First-principles data

crystal & space group & system & method & result \\
\hline
tulameenite (FePt2Cu) & - & species: O2, start: crystal & r²SCAN & first-step O2 uptake by mass 3.1 % \\
YMgCo4 & F-43m & double counting: fixed, bands: r2scan, kelvin: 600 & r2SCAN+DMFT at 600 K with a fixed double counting & relative DMFT spectral weight of the magnetic ions at the poorer gap edge (taken as 0 for no gap or a gap set by a wide band) 0.00 % \\